HfH(NH2) adsorbed on Hf/N-terminated HfN(100) by rev-vdW-DF2 → smallest bond length between Hf of the adsorbate and N of the surface 2.05 Å, minimum Hf-Hf bond length between adsorbate and surface 3.07 Å, smallest bond length between H of the adsorbate and Hf of the surface 2.03 Å, smallest bond length between N of the adsorbate and Hf of the surface 2.33 Å, d(Hf–H) in the adsorbate 2.03 Å, d(Hf–N) in the adsorbate 2.17 Å